Simulation summary

According to r2SCAN on HSE06 geometries, a Ca–vacancy defect pair (Ca_{Ga}–V_{O}) in monoclinic Ga₂O₃ (charge state 0, S = 1/2, at the O site coordinated by 3 Ga (mean bond length 1.91 Å) and the Ga site coordinated by 6 O (mean bond length 2.00 Å), approximately C1 symmetry) (remark: this charge is never the stable one) has a net spin on all the Ca atoms of 0.09 electrons, a net spin on all the Ga atoms of 0.57 electrons and a net spin on all the O atoms of 0.35 electrons.